{"compound": "bare TiN(100) compared with a-Si₃N₄ terminated by 4.3 NH₂ and 4.3 NH groups per nm²", "system": "initial uptake of (1-ethyl-1,4-cyclohexadiene)(ethylbenzene)ruthenium with no inhibitor, P_prec = 10 Pa", "method": "transition-state theory on r²SCAN+rVV10 (no better than guessing on published processes)", "remark": "this method missed its lab check on sticking probabilities; first steps on ideal surfaces, not a film's selectivity; one patch of a glass that a learned potential made; the limits are for a further step that takes 1 s or no time; the slab has a lower form; this approach missed its lab check on selectivity; uptake on Si3N4 is rough; uptake on TiN(100) may be too low", "lower limit of log10 of the uptake rate on TiN(100) over that on Si3N4 (150 °C)": 8.6, "upper limit of log10 of the uptake rate on TiN(100) over that on Si3N4 (150 °C)": 10.9}
{"compound": "gaseous Co(allyl)(CO)", "system": "name: (allyl)(carbonyl)cobalt", "method": "r²SCAN-D4//ωB97X-D3(BJ)", "remark": "not checked against measurements", "vertical ionization energy [eV]": 7.15, "adiabatic ionization energy [eV]": 7.02, "vertical electron affinity [eV]": 0.75, "adiabatic electron affinity [eV]": 1.25}